1. AcTaO4 in Cmc21, no spin: r2SCAN volume 14.2 Å³ per atom
2. BaSrBi in I4/mmm: r2SCAN+rVV10 formation energy -1.02 eV per atom
3. NiPd2Te6 in P-3m1, wavelength: 633, thickness: 10: r2SCAN+rVV10 least plasma energy over polarisations 4.81 eV
4. ZnC2 in P-3m1: LDA formation energy 0.03 eV per atom
5. rocksalt ZrP: r2SCAN+rVV10 magnetic moment 0.00 μB per atom
6. CsLuMo2O8 in P-3m1: r2SCAN formation energy -2.62 eV per atom
7. WIrPt in Pnma: r2SCAN volume 14.9 Å³ per atom
8. Pd3In7 in Im-3m: r2SCAN width of the hyperbolic range of photon energy 0.00 eV, chroma C* 2, lightness L* 86, redness a* 0.00, yellowness b* -2, least plasma energy over polarisations 4.91 eV